DFT results

Q: What does r2SCAN on HSE06 geometries give for Ni incorporated on the Zr sublattice (Ni_Zr) in monoclinic ZrO2 in P2_1/c, #14 (charge -2, spin 1, about C1 symmetry, nucleus: Zr with 7 O at 1.97 to 2.33 Å, 3.8 Å from the atom with the most spin) (remark: not checked against measurements)?
A: The ⁹¹Zr nuclear quadrupole coupling constant (NQCC) is -22.0 MHz.

Q: What does DD-PBE0 on HSE06 geometries give for W on Hf's site in HfZrO4 in Pc (polar orthorhombic phase, Hf and Zr in alternate (001) planes, charge +1, spin 1/2, about C1 symmetry, nucleus: Zr with 7 O at 2.03 to 2.28 Å, 3.49 Å from the atom with the most spin) (remark: not checked against measurements)?
A: The ⁹¹Zr nuclear quadrupole coupling constant (NQCC) is 23.5 MHz.

Q: What does HSE give for an Al–Zr defect pair (Al_Si–Zr_Si) in α-quartz SiO2 in P3_221, #154 (charge 0, spin 1/2, about C1 symmetry, nucleus: Zr with 4 O at 1.90 to 2.03 Å, part of the defect, 2.03 Å from the atom with the most spin) (remark: HSE06, which gave the structure, may spread the hole too far)?
A: The ⁹¹Zr nuclear quadrupole coupling constant (NQCC) is -18.1 MHz, the EFG asymmetry (Vxx − Vyy)/Vzz is 0.74, the Voronoi atomic spin population ρ is -0.004 electrons, the integrated s spin density inside the atomic PAW sphere is -0.002 electrons, the p contribution to the site's PAW-sphere spin magnetisation is 0.002 electrons and the d-projected spin magnetization within the atom's PAW sphere is -0.009 electrons.

Q: What does DD-PBE0 on HSE06 geometries give for a Sr–Zr defect pair (Sr_Hf–Zr_Hf) in baddeleyite-type HfO2 (charge -1, spin 1/2, about C1 symmetry, nucleus: Zr with 7 O at 1.94 to 2.29 Å, part of the defect, 3.84 Å from the atom with the most spin)?
A: The ⁹¹Zr nuclear quadrupole coupling constant (NQCC) is 36.9 MHz and the Voronoi atomic spin population ρ is 0.000 electrons.

Q: What does DD-PBE0 on HSE06 geometries give for La on Zr's site next to a vacancy of O in ZrSiO4 in I41/amd (charge 0, spin 1/2, about Cs symmetry, nucleus: Zr with 7 O at 2.06 to 2.26 Å, 3.17 Å from the atom with the most spin) (remark: this charge is never the stable one)?
A: The ⁹¹Zr nuclear quadrupole coupling constant (NQCC) is -46.3 MHz and the Voronoi atomic spin population ρ is 0.048 electrons.